Calculated properties

Within PBEsol, C54-Si2Ti is found to have an electronic DOS in a window of about ±0.4 eV centered on the Fermi energy of 0.366 states/eV per atom. monoclinic Al3In2Mg16Sn3 (space group C2) (near configuration) was studied in PBE, where its electronic DOS in a window of about ±0.4 eV centered on the Fermi energy equals 0.420 states/eV per atom and its E(pair) − E(isolated defects) equals 0.043 eV. rhombohedral Al15Th8Zn (space group R-3m) was studied in r²SCAN+SOC, where its electronic DOS in a window of about ±0.4 eV centered on the Fermi energy equals 0.717 states/eV per atom. monoclinic As2BSc (space group Cm) was studied in PBE, where its electronic DOS in a window of about ±0.4 eV centered on the Fermi energy equals 0.255 states/eV per atom.